{"formula": "P₂PrRh₅", "sg": "Immm, orthorhombic", "xc": "r²SCAN", "remark": "4f moments left out", "net spin moment [μB/atom]": 0.00}
{"formula": "Sb2AsTe", "sg": "R-3m", "xc": "r2SCAN+rVV10", "net spin moment [μB/atom]": 0.00}